Calculated properties

cubic boron nitride, (110) facet, 9.0 Å thick film; HSE06@PBE; calculated bandgap energy: 3.78 eV [experiment: bulk BN (cubic, F-43m): band gap 6.0 eV]
AlGaO$_3$ [Cm, No. 8]; DFT-PBEsol; unit cell dimension a: 12.07 angstrom; b lattice parameter: 2.983 angstrom; lattice constant c: 5.723 angstrom; density ρ: 4.806 g cm⁻³; mean NN distance: 1.827 angstrom; cell angle beta (conventional cell): 103.8 °
SnGeTe2 [Cm], (010) surface, 8.5 Å film; revPBE (remark: doubtful: it includes the strain energy of another functional's geometry); E$_{surf}$: 0.06 J/m²
anatase hafnium dioxide, (110) facet, 7.1 Å thick film; AM05; E$_{surf}$: 1.81 J/m²
ordered W$_{0.5}$Mo$_{0.5}$Si$_2$ [I4$_1$/amd, No. 141], (001) facet, 15.6 Å thick film; DFT-PBE (remark: doubtful: it includes the strain energy of another functional's geometry); E$_{surf}$: 2.44 J/m²
Zn2Al5 [C2/m]; rev-vdW-DF2; density of states N(E) averaged over approximately E$_F$ ± 0.2 eV: 0.379 states/eV per atom
ordered Cd$_{0.5}$Zn$_{0.5}$O [P3m1, No. 156], (11$\bar{2}$0) facet, 5.2 Å thick film; PBE+D4 (remark: doubtful: it includes the strain energy of another functional's geometry); E$_{surf}$: 0.93 J/m²
La$_2$Pd$_2$SnZn [Pc, No. 7], point defect La$_\text{Zn}^{0}$, supercell size: 24 atoms; DFT-PBEsol; density of states N(E) averaged over approximately E$_F$ ± 0.4 eV: 0.689 states/eV per atom
Bi$_2$PbSn [P3m1, No. 156]; DFT-PBE (remark: doubtful); mean Fermi speed: 5.446 10⁵ m/s
GeO$_4$Ti [Cmmm, No. 65], point defect N$_\text{O}$ (next to 2 Ge and 1 Ti), x_N = 6.25%; DFT-r2SCAN; net spin magnetic moment per cell: 1 μB
Al$_2$Ru [I4/mmm, No. 139]; optB88-vdW; calculated gap between the highest occupied and lowest unoccupied levels: 0.000 eV
manganese metastannate (MnSnO$_3$) [R32, No. 155]; PW91 (remark: not the ground state); calculated bandgap energy: 0.00 eV
ferroelectric LN; GW (G0W0 from PBE); calculated bandgap energy: 5.01 eV [experiment: band gap 4.0 eV (approximate)]
ordered GeTe$_{0.25}$Se$_{0.75}$, two-dimensional (2D) nanosheet; DFT-PBE; mean NN distance: 2.582 angstrom; distance between the outermost atomic planes: 2.873 angstrom; unit cell dimension a: 8.097 angstrom; b lattice parameter: 8.682 angstrom; mean Se–neighbor distance (3 nearest neighbors): 2.619 angstrom; mean Te–neighbor distance (3 nearest neighbors): 2.839 angstrom
sinoite (disilicon dinitride oxide), (010) facet, 11.0 Å thick film; DFT-PBEsol; electron affinity χ: 3.48 eV
Fe$_2$NiPt [Pmmm, No. 47]; SevenNet-l3i5 (machine-learned potential) (remark: doubtful: it relaxed to a cell whose proportions differ from the given one's by over 8%; without LO-TO splitting); highest optical phonon frequency at Γ: 281 cm^-1